Cu₂Ni [No. 189]; r²SCAN; formation energy 0.10 eV per atom
ZnBeGeSiAs₄ [No. 82]; rSCAN (remark: doubtful: it includes the strain energy of another functional's geometry); formation energy -0.25 eV per atom
Pd₈NbHf₃ [No. 71]; HSE06; formation energy -0.87 eV per atom
SrY2Se4 [Fd-3m]; PET-OMAD-S (machine-learned potential); formation energy -1.88 eV per atom
Zr2Zn2Al3In [Fmmm]; LDA (remark: doubtful: it includes the strain energy of another functional's geometry); formation energy -0.44 eV per atom
SnHgAg₂S₃Se [No. 8]; AM05; formation energy -0.20 eV per atom
MoTaGe₂Si₂ [No. 12]; AM05 (remark: doubtful: it includes the strain energy of another functional's geometry); formation energy -0.40 eV per atom
ordered In₁.₅Al₀.₅NAs [No. 5]; PBEsol; formation energy -0.20 eV per atom